Simulation summary

Calculations on Zn2Cd2KP3 (R-3m) (temperature: 300) with Boltzmann equation in PET-MAD, on a structure that the potential relaxed and DFT didn't yield a share of the lattice thermal conductivity that is tunnelling between modes at 300 K by the Boltzmann equation in a learned potential of 6 %, a share of the heat-carrying phonons' scattering that is by four-phonon collisions at 300 K by the Boltzmann equation in a learned potential of 15 % and a free path beyond which half of the heat is carried at 300 K by the Boltzmann equation in a learned potential of 12.0 nm. With Boltzmann equation in PET-MAD, on a structure that the potential relaxed and DFT didn't, we obtain for Ga2BaTe4 (Cccm) (temperature: 300) a share of the lattice thermal conductivity that is tunnelling between modes at 300 K by the Boltzmann equation in a learned potential of 5 %, a share of the heat-carrying phonons' scattering that is by four-phonon collisions at 300 K by the Boltzmann equation in a learned potential of 8 % and a free path beyond which half of the heat is carried at 300 K by the Boltzmann equation in a learned potential of 22.2 nm. With Boltzmann equation in PET-MAD, on a structure that the potential relaxed and DFT didn't, we obtain for TiZnCu2Se4 (I-4) (temperature: 300) a share of the lattice thermal conductivity that is tunnelling between modes at 300 K by the Boltzmann equation in a learned potential of 3 %, a share of the heat-carrying phonons' scattering that is by four-phonon collisions at 300 K by the Boltzmann equation in a learned potential of 19 % and a free path beyond which half of the heat is carried at 300 K by the Boltzmann equation in a learned potential of 126.6 nm. With Boltzmann equation in PET-MAD, on a structure that the potential relaxed and DFT didn't, we obtain for Mo4BiNa5O16 (I4_1/a) (temperature: 300) a share of the lattice thermal conductivity that is tunnelling between modes at 300 K by the Boltzmann equation in a learned potential of 45 %, a share of the heat-carrying phonons' scattering that is by four-phonon collisions at 300 K by the Boltzmann equation in a learned potential of 10 % and a free path beyond which half of the heat is carried at 300 K by the Boltzmann equation in a learned potential of 13.4 nm. With Boltzmann equation in PET-MAD, on a structure that the potential relaxed and DFT didn't, we obtain for Ca3NaI7 (P-1) (temperature: 300) a share of the lattice thermal conductivity that is tunnelling between modes at 300 K by the Boltzmann equation in a learned potential of 25 %, a share of the heat-carrying phonons' scattering that is by four-phonon collisions at 300 K by the Boltzmann equation in a learned potential of 17 % and a free path beyond which half of the heat is carried at 300 K by the Boltzmann equation in a learned potential of 15.2 nm. With Boltzmann equation in PET-MAD, on a structure that the potential relaxed and DFT didn't, we obtain for KLaPdO3 (C2/m) (temperature: 300) a share of the lattice thermal conductivity that is tunnelling between modes at 300 K by the Boltzmann equation in a learned potential of 7 %, a share of the heat-carrying phonons' scattering that is by four-phonon collisions at 300 K by the Boltzmann equation in a learned potential of 8 % and a free path beyond which half of the heat is carried at 300 K by the Boltzmann equation in a learned potential of 27.3 nm. With Boltzmann equation in PET-MAD, on a structure that the potential relaxed and DFT didn't, we obtain for KCaAs (F-43m) (temperature: 300) a share of the lattice thermal conductivity that is tunnelling between modes at 300 K by the Boltzmann equation in a learned potential of 7 %, a share of the heat-carrying phonons' scattering that is by four-phonon collisions at 300 K by the Boltzmann equation in a learned potential of 17 % and a free path beyond which half of the heat is carried at 300 K by the Boltzmann equation in a learned potential of 15.3 nm. With Boltzmann equation in PET-MAD, on a structure that the potential relaxed and DFT didn't, we obtain for cubic BaCl2 (Fm-3m) (temperature: 300) a share of the lattice thermal conductivity that is tunnelling between modes at 300 K by the Boltzmann equation in a learned potential of 4 %, a share of the heat-carrying phonons' scattering that is by four-phonon collisions at 300 K by the Boltzmann equation in a learned potential of 12 % and a free path beyond which half of the heat is carried at 300 K by the Boltzmann equation in a learned potential of 19.5 nm. With Boltzmann equation in PET-OMAD, on a structure that the potential relaxed and DFT didn't, we obtain for NbCs2SbO6 (P2_1/m) (temperature: 300) a share of the lattice thermal conductivity that is tunnelling between modes at 300 K by the Boltzmann equation in a learned potential of 29 %, a share of the heat-carrying phonons' scattering that is by four-phonon collisions at 300 K by the Boltzmann equation in a learned potential of 19 % and a free path beyond which half of the heat is carried at 300 K by the Boltzmann equation in a learned potential of 2.2 nm. Calculations on SmThN2Cl (P3m1) (temperature: 300) with Boltzmann equation in PET-OMat, on a structure that the potential relaxed and DFT didn't yield a share of the lattice thermal conductivity that is tunnelling between modes at 300 K by the Boltzmann equation in a learned potential of 1 %, a share of the heat-carrying phonons' scattering that is by four-phonon collisions at 300 K by the Boltzmann equation in a learned potential of 11 % and a free path beyond which half of the heat is carried at 300 K by the Boltzmann equation in a learned potential of 27.5 nm. Calculations on InCdLiF6 (P-31c) (temperature: 300) with Boltzmann equation in PET-MAD, on a structure that the potential relaxed and DFT didn't yield a share of the lattice thermal conductivity that is tunnelling between modes at 300 K by the Boltzmann equation in a learned potential of 13 %, a share of the heat-carrying phonons' scattering that is by four-phonon collisions at 300 K by the Boltzmann equation in a learned potential of 9 % and a free path beyond which half of the heat is carried at 300 K by the Boltzmann equation in a learned potential of 18.7 nm. With Boltzmann equation in PET-MAD, on a structure that the potential relaxed and DFT didn't, we obtain for GaCoLa2O6 (R-3) (temperature: 300) a share of the lattice thermal conductivity that is tunnelling between modes at 300 K by the Boltzmann equation in a learned potential of 19 %, a share of the heat-carrying phonons' scattering that is by four-phonon collisions at 300 K by the Boltzmann equation in a learned potential of 14 % and a free path beyond which half of the heat is carried at 300 K by the Boltzmann equation in a learned potential of 2.3 nm.